PBE0-D3(BJ) predicts that the gas-phase reaction Zn(SiMe3)Cl → ZnCl + SiMe3 has a bond-breaking enthalpy at 298 K of 289.3 kJ mol⁻¹ and an entropy of reaction at 298 K and 1 bar of 164 J/(mol K). r2SCAN gives F trapped at a vacancy of Al in NbAl3 (I4/mmm) (the lowest of the inequivalent Al sites, F next to 1 Al and 2 Nb) a d_min(F-Al) of 1.88 angstrom, a d_min(F-Nb) of 2.29 angstrom and a F–vacancy distance (vacancy on the nearest ideal Al site) of 1.09 angstrom. LAK on r2SCAN geometries gives In-doped Ge (Fd-3m, 6.8×10²⁰ cm⁻³, 1.56 at.% substitutional In) (neutral dopants in a periodic supercell, undoped r2SCAN lattice parameters, without SOC, CBM taken at L) (remark: not checked against measurements) an ε_v − ε_F of 0.303 eV and an E_C − E_F of 0.972 eV. ωB97M-V//ωB97X-D3(BJ) predicts that the gas-phase bond fission of SiHF3 yielding SiHF2 + F (remark: not checked against measurements) has an energy required to break the bond at T = 0 K of 7.00 eV. harmonic transition-state theory on r2SCAN+rVV10//rev-vdW-DF2 gives the reaction HI* → H* + I* on Si-terminated TiSi(210) (axes b < c < a) (remark: the same calculation in rev-vdW-DF2 missed its lab check on barriers; the saddle is mainly another motion than the bond's breaking) a log10(k_1/s⁻¹), forward step, T = 200 °C of 11.9, a log10(k_1/s⁻¹), forward step, T = 300 °C of 12.1, a log10(k_1/s⁻¹), forward step, T = 400 °C of 12.3, a log10(k_rev/s⁻¹) at 300 °C, per site at unit coverages of 2.2 and a reactive sticking coefficient at 300 °C (log10) of 0.0. CCSD(T)//ωB97X-D3(BJ) gives the gas-phase abstraction SiH2Cl2 + O → SiHCl2 + OH (remark: the same calculation in ωB97M-V missed its lab check on activation energies) an activation enthalpy ΔH‡ at 298 K for the triplet pathway from isolated reactants of 18.6 kJ mol⁻¹. HSE06 on r2SCAN geometries gives an In atom (neighbours O at 2.12, 2.17, 2.18, 2.18, 2.24 and 2.24 Å; nearest metal Zn at 2.88 Å; 3.36 Å from the defect) at interstitial H (charge 0; as H on metal; nearest metals Zn at 1.7 Å, In at 2.5 Å, Zn at 3.1 Å, In at 3.1 Å and In at 3.3 Å) in amorphous oxide with a metal composition of In:Ga:Zn = 5:1:6 (remark: a learned potential made the glass; the structure isn't a minimum in HSE06; this form is never the stable one in HSE06) an atomic s spin population ρ_s in the PAW sphere of -0.002 electrons, a n_p↑ − n_p↓ within the atomic PAW sphere of -0.002 electrons and a d contribution to the atomic spin moment inside the PAW sphere of 0.000 electrons. scalar-relativistic r2SCAN gives the Mg + Co system (two neutral atoms in free space) (μ < 0 if Co is δ−, lowest-energy electronic solution found) a dipole moment μ at an interatomic distance of 1 Å of 3.20 D, a dipole moment μ at an interatomic distance of 1.1 Å of 2.31 D, a dipole moment μ at an interatomic distance of 1.2 Å of 0.95 D, a dipole moment μ at an interatomic distance of 1.3 Å of 0.01 D, a dipole moment μ at an interatomic distance of 1.4 Å of 0.79 D and a dipole moment μ at an interatomic distance of 1.5 Å of 0.54 D.